Formula; Symmetry; System; Method; Remark; Result
surface reaction Hf(NH)Br3_ads → Hf(NH)Br2_ads + Br_ads on HfN(100), Hf/N termination; -; -; harmonic transition-state theory on optB88-vdW//rev-vdW-DF2; the same calculation in rev-vdW-DF2 missed its lab check on barriers; "log₁₀ of the forward rate constant k_f (s⁻¹) at 200 °C 5.6; log₁₀ of the forward rate constant k_f (s⁻¹) at 300 °C 6.8; log₁₀ of the forward rate constant k_f (s⁻¹) at 400 °C 7.7; log10 k_b (s⁻¹ per site, unit coverages) at 300 °C 11.2"
orthorhombic Si2N2O; Cmc21; Ni dopant on a Si site, charge +1, spin 5/2, about C1 symmetry, nucleus: Si with 1 O at 1.61 Å and 3 N at 1.70 to 1.75 Å, 3.06 Å from the atom with the most spin; HSE06; the isotropic part lacks core polarization; "²⁹Si HFC A_xx (principal value of smallest magnitude) 3.60 MHz; ²⁹Si A-tensor principal component of second-largest magnitude 4.29 MHz; largest-magnitude principal component of A(²⁹Si) 4.55 MHz"
monoclinic ZrO2(010) sandwiched between TiN(001) electrodes with an excess of 5.5 O atoms/nm²; -; "Ti atom (bonded to 1 H at 1.75 Å and 6 N at 2.12 to 2.27 Å; bonded to the added H; 4.3 Å into the electrode from the electrode's outer plane) at interstitial H (3.3 Å into the electrode from the electrode's outer plane) in a stack"; LAK ΔSCF on r2SCAN geometries; "atoms' shifts narrowly missed their lab check; one small model of the interface; a lower structure may be missing"; "Ti 2p3/2 CEBE (zero at E_F, scale calibrated to one measured line) 454.90 eV; ΔE_B(Ti 2p) relative to the electrode-interior average without the defect -0.01 eV"
one Kr atom on free-standing monolayer h-BN with a triangular 16-atom hole (ten B and six N) whose 12 rim atoms are replaced by O; -; the two faces of the relaxed defect are inequivalent, one labelled upper; r2SCAN+rVV10; r2SCAN+rVV10 missed its lab check on the few such cases measured; signed depth of the upper-side physisorption well (negative if bound) -0.105 eV
SiHN(CH3)2* → N(CH3)2* + SiH* step on the Ni/Si-terminated NiSi(010) slab (bulk axes ordered b < a < c); -; -; rev-vdW-DF2; this method missed its lab check; E_a from the adsorbed reactant 0.31 eV
decomposition of surface-bound IrCl(CO)3 to surface-bound Ir(CO)3 and Cl on Ir(111) with 5.8 coadsorbed CH3 per nm²; -; cell cross-section 1.03 nm^2; harmonic transition-state theory on rev-vdW-DF2; "this method missed its lab check on clean surfaces' barriers; no saddle, as the path falls straight to the products; may be too fast, as any rise to the separated fragments isn't counted"; log10 of the reactive uptake coefficient at 300 °C, excluding site blocking by the layer 0.0
h-BN; -; H at an interstitial site neighboring a C dopant on a B site, at the measured lattice, charge +1, spin 1/2, about C3v symmetry, nucleus: N with 3 B at 1.47 Å, 1.79 Å from the atom with the most spin; HSE06; this charge is never the stable one; "¹⁴N A-tensor eigenvalue of smallest magnitude 7.00 MHz; nitrogen-14 hyperfine interaction tensor eigenvalue with the middle absolute value 7.00 MHz; largest-magnitude principal component of the nitrogen-14 hyperfine interaction 24.9 MHz; core contribution to A_iso(¹⁴N) -5.66 MHz"
adsorbate-free (0001) surface of alpha-phase Al2O3; -; etch step PF3(g) → F (on 1 Al) + PF2 (on 1 Al and 1 O), with the surface's Al-O parted (PF3 breaking its P-F bond), supercell cross-section 1.37 nm²; RPBE//r2SCAN+rVV10; not checked against measurements; "barrier height ΔE‡ above the adsorbed pre-reaction complex 0.42 eV; saddle-point energy relative to the separated-reactant asymptote 0.34 eV; reverse activation energy 1.59 eV"
the gas-phase ligand exchange SnCl4 + BBr3 → SnBrCl3 + BBr2Cl; -; -; ωB97M-V//ωB97X-D3(BJ); not checked against measurements; "enthalpy of reaction at 298 K -25.7 kJ/mol; Gibbs free energy change for the reaction at 100 °C and 1 bar -32.7 kJ/mol; Gibbs free energy change for the reaction at 200 °C and 1 bar -34.4 kJ/mol; Gibbs free energy change for the reaction at 300 °C and 1 bar -36.1 kJ/mol; Gibbs free energy change for the reaction at 400 °C and 1 bar -37.8 kJ/mol"
breaking of the Si–H bond in Si(OH)3-H by aqueous NH2O⁻; -; 3 additional explicit water molecules, 1 M etchant, associative mechanism; r2SCAN-D4/SMD//B3LYP-D4; "this method missed its lab check; in ωB97M-V/SMD it lies below a neighboring minimum, so is no barrier from that side"; G(TS3, H transfer) − G(isolated reactants) at 25 °C -5.5 kJ/mol
Ti adatom on Si/Ti-terminated C54 TiSi2(100); -; bulk-truncated slab, axes labelled by length, a shortest, c longest; r2SCAN + transition-state theory with r2SCAN vibrations; "this method missed its lab check on pure metals' adatoms; a lower path may exist; may depend on the cell's size; uses lower magnetic states in which it wasn't relaxed; this ideal face wouldn't be stable in equilibrium; the path runs obliquely to this direction"; log10 of the single-defect diffusivity transverse to [0-11] in cm² s⁻¹ at 300 °C -18.6
cobalt interstitial in amorphous AlN; -; energetically preferred site of each cell, arithmetic mean over cells; r2SCAN; "not checked against measurements; a learned potential made the glass; an electronic state is unsure; charge or spin leaves the guest in some cells; inside a band"; (3+/2+) CTL above the VBM -0.29 eV
P_Ti substitutional defect in amorphous Ti35Al15N50; -; unweighted average over sites; PBEsol on r2SCAN geometries; "not checked against measurements; a learned potential made the glass; some hops don't start from their lowest state; some hops differ from the host atom's; only 2 sites gave a value; sites were chosen for an easy hop of the host's atom"; "solute–vacancy binding energy for an adjacent Ti vacancy (positive = attraction) 0.15 eV; ΔE_a vs Ti self-diffusion, vacancy hop (barrier difference − binding) -0.41 eV"
β-Si3N4; P63/m; Pb dopant on a Si site, N_defect = 1E+20 cm-3, zero defect charge; HSE06 (partly with r2SCAN force constants) + T-matrix and Boltzmann transport; "the same calculation in r2SCAN missed its lab check; this method makes the pure crystal's conductivity far too high"; "mean phonon scattering rate at 2 THz due solely to defect-induced IFC changes 0.80 ns⁻¹; mean phonon scattering rate at 3 THz due solely to defect-induced IFC changes 12 ns⁻¹; mean phonon scattering rate at 4 THz due solely to defect-induced IFC changes 23 ns⁻¹; mean phonon scattering rate at 6 THz due solely to defect-induced IFC changes 170 ns⁻¹; mean phonon scattering rate at 8 THz due solely to defect-induced IFC changes 170 ns⁻¹; mean phonon scattering rate at 12 THz due solely to defect-induced IFC changes 110 ns⁻¹"
O_i near the m-HfO2(001)/a-SiO2 interface; -; 0.1 Å from interface 2 in a-SiO2, bonded to 2 Si for q = 0 and to 2 Si for q = -2; HSE06; "one site in one model; the defect moves or rebonds away from this site; its depth differs with its charge"; "net spin magnetic moment in charge state -1 1 μB; shortest bond length of the O atom, to Si, charge state -1 1.607 angstrom; net atomic charge on the O atom from IAO population analysis, charge state -1 -0.91 e; largest Hirshfeld-projected spin on any one atom, an O atom, charge state -1 0.89 μB"
a-SiO2 with 4.1 surface OH sites per nm²; -; "band of the Si-O stretch of OH bonded to Si (mixed with the motion of the slab's own bonds; the lower in wavenumber of 2 such; 4 modes per cell) at the reacting site before the step O-H* + SiMe2(NMe2)2 → O-SiMe(NMe2)2* + CH4, supercell cross-section 1.5 nm²"; rev-vdW-DF2; "such values missed their lab check in r2SCAN+rVV10; one small patch, and a learned potential made the glass"; intensity-weighted band center in the harmonic approximation 935 1/cm